Calculations on ZrTiSi2 (space group Pmn2_1, orthorhombic) (uniaxially strained by -1% along [001]) with PBEsol yield a first-shell Zr bond distance (max.) of 2.913 Å and a mean transverse strain ε_trans of 0.228 %.